- Ca1 La2 Te3, film, in (10-10) orientation,, film thickness ~12 Å, {211}-oriented with respect to the parent cubic axes, Y in place of the outermost La: r²SCAN calculated bandgap 0.00 eV